DFT results

formula; system; method; remark; result
reaction Ru(C6H6)(chd)* → Ru(chd)* + C6H6* on Ru(10-15) precovered with 1.2 chd per nm²; 1.69 nm² cell, chd: 1,3-cyclohexadiene; RPBE//rev-vdW-DF2; DFT didn't follow the whole path; ETS relative to the gas-phase reactant 0.00 eV
reaction Ir(Me-amd)(CO)2* → Ir(CO)2* + Me-amd* on Ir(111) precovered with 5.6 NH per nm²; 1.61 nm² cell, Me-amd: N,N'-dimethylacetamidinate; RPBE//rev-vdW-DF2; "the layer has a lower arrangement that the search missed; the layer rearranges into a higher form than its reference, and a lower one may exist; the search may have missed a lower arrangement of the layer"; "ETS relative to the gas-phase reactant 0.78 eV; ΔETS relative to the clean surface (gas-phase reference for both) 1.43 eV"
the reaction Si2Cl6* → 2 SiCl3* on Co/Si-terminated CoSi(100) precovered with 2.6 Me-amd per nm²; 1.56 nm² cell, Me-amd: N,N'-dimethylacetamidinate; RPBE//rev-vdW-DF2; "the barrier may be too high, as the path starts above the reactants' lowest state; the barrier may be too low, as DFT didn't follow the whole path"; ETS relative to the gas-phase reactant 2.72 eV
the reaction Ni(CH2CHCH2)(Cp)* → Ni(CH2CCH2)(Cp)* + H* on Ni-terminated δ-Ni2Si(100) (axes b < a < c) precovered with 4.8 I per nm²; 1.05 nm² cell; r2SCAN+rVV10//rev-vdW-DF2; "the same calculation in rev-vdW-DF2 missed its lab check on clean surfaces' barriers; the barrier may be too high, as the path starts above the reactants' lowest state; the layer rearranges into a higher form than its reference, and a lower one may exist; a lower path may have been missed; any barrier to entering the layer is left out"; ETS relative to the gas-phase reactant 0.19 eV